Simulation summary

Calculations on p-type conduction in C14 HfAl2 with r2SCAN with spin–orbit coupling (remark: The undoped crystal's own electrons and holes change the coefficient by 10 μV/K or more up to 10²¹ per cm³ at 300 K, up to 10²¹ at 600 K and up to 10²¹ at 900 K, and the second set's often at heavier doping and lower temperature too. Those values, of which some even have their sign reversed, hang on the overlap, and on giving electrons and holes the same relaxation time. HSE06 gives these bands no gap) yield a maximum power factor divided by relaxation time at 900 K of 4.0 ×10¹⁰ W/(m K² s).